Computed values

According to r2SCAN+U, BaSrFe4O8 [P-31m] has a formation energy of -2.2 eV per atom.